First-principles data

| formula | symmetry | functional | remark | energy of mixing from In2Ge2O7 and Y2Ge2O7 in the C2/m structure [meV/atom] |
|---|---|---|---|---|
| YInGe2O7 | C2 | AM05 | doubtful: it includes the strain energy of another functional's geometry | -0.581 |